Computed values

At the PBEsol level, a (110) surface slab of K2 Ni1 O2 (approximately 11 Å thick, with Co on the outermost Ni sites) shows a mean distance to the closest neighbouring atom of 2.080 Å, a thickness between the outermost atoms of 8.514 Å and a substituent–host nearest-neighbor distance in the film of 1.706 Å.
At the HLE17 level, the H_{O} defect in O1 Zr3 (space group R3̄c) (1 in every 8 substituted) shows a density of states within about 0.4 eV of the Fermi energy of 0.744 states/eV per atom.
At the r²SCAN level, the Ta_{Sn} defect in O4 Sn1 Sr2 (space group P4₂/ncm) (1 in every 4 substituted) shows an a of 5.800 Å and an average bond length at the dopant site (6 nearest neighbors) of 2.008 Å.
According to HSE06, the W_{Ir} (q = 0) defect (site 1 of 3) in Ir3 Ru3 W2 (space group Pm) (vs. pure elements, 32 atoms/cell) (remark: doubtful: it includes the strain energy of another functional's geometry) has an energy of formation of 1.90 eV.
At the PBEsol level, the (001) surface of AgAl (space group P21/m) (13.3 Å film) shows a surface energy γ of 1.11 J/m^2.
According to HSE12s, I1 O2 Ta1 (space group Cmcm) has a CBM effective mass of 0.48 m_e.
At the LDA level, the (11-20) surface of MgPbSnSe3 (space group P3m1) (10.3 Å film) (remark: doubtful: it includes the strain energy of another functional's geometry) shows a surface energy γ of 0.56 J/m^2.
At the HSE03 level, the (100) surface of MnZn2N3 (space group Cmc21) (9.4 Å film) (remark: not the ground state) shows a theoretical band gap of 0.94 eV.
At the HSE06 level, a neutral Rb interstitial in RbGeSbBr6 (space group P312) (27-atom cell) (remark: doubtful: the cell's symmetry or starting geometry may have kept it from a lower structure) shows a largest displacement magnitude among host-lattice atoms of 0.515 Å.
According to PBEsol, the V_{C} (q = 0) defect (next to 3 Mo and 3 Nb) in ordered Ta₀.₅Nb₀.₅MoC (space group P3m1) (24 atoms/cell) has a density of states within about 0.4 eV of the Fermi energy of 0.536 states/eV per atom.
According to SevenNet-0 (machine-learned potential), a neutral O vacancy (next to 2 Nb) in NaBa3Nb2O9 (space group P-3m1) (30-atom cell, from the pure elements) has an energy of formation of 0.08 eV.
According to r2SCAN-L, Ge1 Mg1 Pb1 Se4 Sn1 (space group Imma) (remark: doubtful: it includes the strain energy of another functional's geometry) has a formation enthalpy of -0.58 eV/atom.
According to vdW-DF-cx, the Sb_{Sn} defect in S8 Sn1 Ti2 Zr1 (space group P2/m) (1 in every 4 substituted) (remark: doubtful: it includes the strain energy of another functional's geometry) has a substitutional energy of 0.64 eV.
At the PBEsol level, Ba1 Gd1 S2 (space group C2/m) shows a theoretical band gap of 0.00 eV.
At the r²SCAN level, Ti2WCuAl8 (space group Amm2) shows an a of 7.996 Å, a b lattice parameter of 3.854 Å and a lattice constant c of 11.79 Å.
According to r²SCAN, the Cd_{Ta} defect in Co1 Ta2 (space group I4/mcm) (1 in every 16 substituted) has a substitutional energy of 1.61 eV.
At the r²SCAN level, Ru1 Ta1 Zr1 (space group I4mm) shows a density of states within about 0.2 eV of the Fermi energy of 0.365 states/eV per atom and a Fermi-surface average of v_F of 6.017 10⁵ m/s.
At the HSE06 level, the (0 0 1) facet of ordered Ga₀.₂Al₀.₈N (space group Immm) (7.2-Å-thick slab) shows a mean distance to the closest neighbouring atom of 1.940 Å, a separation of the film's two opposite outermost atomic planes of 5.690 Å and a shortest interatomic distance of 1.901 Å.
At the HSE06 level, the Ta_{Zr} defect in Mg1 Pd1 Zr1 (space group P31m) (1 in every 9 substituted) shows a density of states within about 0.4 eV of the Fermi energy of 0.667 states/eV per atom.
According to PBEsol, a (110) surface slab of Au2 In1 Th1 (approximately 12 Å thick, with Ag on the outermost Au sites) has a mean distance to the closest neighbouring atom of 2.979 Å, a thickness between the outermost atoms of 10.48 Å and a substituent–host nearest-neighbor distance in the film of 2.943 Å.
At the r²SCAN level, Si6 Sn1 (space group C2/m) shows an a of 17.26 Å, a b lattice parameter of 3.955 Å and a lattice constant c of 9.704 Å.
According to PBEsol, the V_{Mo} (q = 0) defect (14-fold site) in Fe3 Mo4 (space group Cmmm) (42 atoms/cell) (remark: doubtful: the cells may be in different spin or electronic states, so their differences needn't come from the stated change) has a density of states within about 0.4 eV of the Fermi energy of 1.062 states/eV per atom, an electron spin polarization in an energy window around E_F of -7.25 %, a net spin magnetization integrated over the cell of 15.83 Bohr magnetons and a maximum site-projected spin moment of 1.210 Bohr magnetons.
According to r²SCAN, CuRhGe (space group P-62m) has a density of states within about 0.4 eV of the Fermi energy of 0.249 states/eV per atom.
At the optB88-vdW level, Zr6PdTe2 (space group P31m) shows a density of states within about 0.4 eV of the Fermi energy of 0.741 states/eV per atom.
At the PBEsol level, the Fe_{Ti} defect in ilmenite-type NiTiO₃ (1 in every 8 substituted) (remark: not the ground state) shows a substitutional energy of 5.69 eV.
At the r²SCAN level, In4PAsSb2 (space group Amm2) shows an arithmetic mean of the Voigt and Reuss shear moduli of 25.41 GPa, an isotropic Young's modulus in the Voigt–Reuss–Hill (VRH) scheme of 65.43 GPa, a polycrystalline Poisson's ratio ν (Hill average) of 0.287, a H_V (empirical estimate) of 3.837 GPa, a polycrystalline longitudinal sound velocity of 3.968 km s⁻¹ and a polycrystalline shear wave velocity of 2.167 km s⁻¹.
At the HSE06 level, the V_{Nb} (q = 0) defect in K2 Nb1 O6 Ru1 (space group Fm3̄m) (vs. pure elements, 40 atoms/cell) (remark: doubtful: it includes the strain energy of another functional's geometry) shows an energy of formation of 8.89 eV.
According to LDA, the Pb_{Ti} defect in ordered Zr₀.₅Ti₀.₅TaN₂ (space group Pmm2) (1 in every 4 substituted) (remark: doubtful: it includes the strain energy of another functional's geometry) has a substitutional energy of 7.41 eV.
According to r²SCAN, the (1 1 0) facet of C3 N2 Ti6 (space group C2/m) (13.0-Å-thick slab) has a density of states within about 0.2 eV of the Fermi energy of 0.438 states/eV per atom.
At the PBEsol+DMFT level, the Se_{O} defect (4-fold site) in O6 Pt2 Rh1 Zn1 (space group Cmmm) (1 in every 18 substituted) shows a max. long-lived d moment (PM state) of 0.624 Bohr magnetons and a max. instantaneous d moment of 1.397 Bohr magnetons.
At the MS0 level, NbMoO5 (space group P4/nmm) shows a formation enthalpy of -2.39 eV/atom.
At the r²SCAN level, the (112̄0) facet of O1 Sr1 Te1 Zn1 (space group P6₃mc) (6.2-Å-thick slab) shows an E_vac − E_VBM of 4.98 eV.